We ran r2SCAN meta-GGA on K5H4Cl (space group R-3m, No. 166) and found that its hole mass (in the ab plane) is 7.5 m_e and its hole mass (along c) is 45 m_e.
We ran r2SCAN meta-GGA on Ti2Co4GaGe (space group R-3m) and found that its shear modulus is 99.0 GPa, its Young's modulus is 254 GPa, its Poisson ratio is 0.28, its density is 8.07 g/cm³, its hydrostatic bulk modulus is 195 GPa and its universal anisotropy index is 0.48.
When Cu2CdGeTe2S2 (space group C2, No. 5) is calculated with HSE06 hybrid DFT, the calculated band gap is 1.05 eV.
When KC2O4N5·2H2O (space group P1, No. 1) is calculated with r²SCAN+rVV10, the mean Bader basin volume (K) is 20.1 Å³, the mean Bader basin volume (C) is 5.9 Å³, the mean Bader basin volume (O) is 17.0 Å³, the mean Bader basin volume (N) is 11.0 Å³ and the mean Bader basin volume (H) is 2.0 Å³.
We ran r²SCAN+rVV10 on Na2USn2S6 (space group C2/m) and found that its electrons per atom (filled shells, U 6d) is 2.9, its electrons per atom (filled shells, U 5f) is 2.7, its band centre from the valence band top (filled shells, U 5f) is -1.51 eV, its electrons per atom (filled shells, Sn 5s) is 1.8, its band centre from the valence band top (filled shells, Sn 5s) is -5.01 eV and its electrons per atom (filled shells, Sn 5p) is 1.6.
When BiAlSe3 (space group Ama2) is calculated with r²SCAN+rVV10, the formation energy is -0.69 eV per atom.
We ran r2SCAN meta-GGA on NaBaRh4P4 (space group Cmmm, No. 65) and found that its nearest neighbours (Rh–P) is 2.32 Å, its nearest neighbours (Na–P) is 3.31 Å and its nearest neighbours (Ba–P) is 3.32 Å.
We ran r²SCAN+rVV10 on HoPSe4 (space group P-1, No. 2) (remark: 4f levels left out) and found that its energy above hull is 0.0 meV/atom and its density is 5.31 g/cm³.
We ran r²SCAN+U on Tl2VF6 (space group C2/m, No. 12) and found that its formation energy is -2.64 eV per atom.
When Li4Ba2GeSi (space group Pmm2) is calculated with r2SCAN meta-GGA, the resistivity times mean free path along worst axis is 296 ×10⁻¹⁶ Ω m².
When Y2NiPtGa4 (space group Amm2, No. 38) is calculated with r2SCAN meta-GGA, the unscreened plasma energy of free electrons is 3.99 eV, the least unscreened plasma energy over polarisations is 3.14 eV, the lowest plasmon is 14.23 eV, the plasmonic quality −ε1/ε2 at 633 nm is 0.04, the sunlight absorbed by an opaque piece is 45 % and the daylight through a 10 nm film is 24 %.
We ran r²SCAN+rVV10 on La4Bi2SbN2 (space group C2/m, No. 12) and found that its wavelength (dip in reflectance) is 440 nm and its reflectance (dip in reflectance) is 36 %.
We ran r2SCAN meta-GGA on KSrIrO3 (space group C2/m) and found that its nearest neighbours (Ir–O) is 1.93 Å, its nearest neighbours (Sr–O) is 2.48 Å and its nearest neighbours (K–O) is 2.71 Å.
We ran r2SCAN meta-GGA on ZrTa2B6 (space group P6/mmm, No. 191) and found that its formation energy is -0.81 eV per atom.
We ran r²SCAN+rVV10 on ZrInBi (space group I4/mmm, No. 139) and found that its mean Bader basin volume (Zr) is 18.4 Å³, its mean Bader basin volume (In) is 24.8 Å³ and its mean Bader basin volume (Bi) is 33.4 Å³.
We ran r²SCAN+rVV10 on Tl2Ag2USe4 (space group C2/m, No. 12) and found that its effective density of valence states at 300 K is 1.4e+20 per cm³, its distance to the next valence band of its spin is 0.26 eV and its distance to the valence top of the other spin is 0.56 eV.
We ran r2SCAN meta-GGA on MgSiO3 (magnesium metasilicate) (space group Pbca, No. 61) and found that its elastic constant (C11) is 214 GPa, its elastic constant (C12) is 57.0 GPa, its elastic constant (C13) is 48.9 GPa, its elastic constant (C22) is 240 GPa, its elastic constant (C23) is 75.0 GPa and its elastic constant (C33) is 177 GPa.
We ran r2SCAN meta-GGA on TiSnSe2 (space group P63/mmc, No. 194) and found that its mean Bader basin volume (Ti) is 10.2 Å³, its mean Bader basin volume (Sn) is 30.7 Å³ and its mean Bader basin volume (Se) is 27.4 Å³.
We ran r2SCAN meta-GGA on ZrTcSb (space group I4/mmm, No. 139) and found that its mean Bader basin volume (Zr) is 15.4 Å³, its mean Bader basin volume (Tc) is 18.0 Å³ and its mean Bader basin volume (Sb) is 28.1 Å³.
We ran HSE06 hybrid DFT on Ba2EuO4 (space group I4/mmm, No. 139) and found that its calculated gap of one spin is 4.97 eV.
We ran r²SCAN+rVV10 on RaSrBr4 (space group R-3m, No. 166) and found that its energy above hull is 36 meV/atom, its cohesive energy is 4.03 eV/atom, its density is 4.79 g/cm³ and its formation energy with spin-orbit coupling is -2.430 eV/atom.
When Ag2PbPuCl8 (space group P-1) is calculated with r²SCAN+rVV10, the nearest neighbours (Pu–Cl) is 2.62 Å, the nearest neighbours (Ag–Cl) is 2.63 Å and the nearest neighbours (Pb–Cl) is 2.78 Å.
When C12H10Cu2N4O8 (space group P21/c) is calculated with r²SCAN+rVV10, the electron density of states mass is 25 m_e, the effective density of conduction states at 300 K is 3.2e+21 per cm³, the distance to the next conduction band of its spin is 0.00 eV, the hole mass is 16 m_e, the hole mass within layers is 10 m_e and the hole density of states mass is 12 m_e.
When Ni4GeSi3 (space group Pm, No. 6) is calculated with r2SCAN meta-GGA, the elastic constant (C11) is 279 GPa, the elastic constant (C12) is 167 GPa, the elastic constant (C13) is 102 GPa, the elastic constant (C22) is 225 GPa, the elastic constant (C23) is 141 GPa and the elastic constant (C33) is 235 GPa.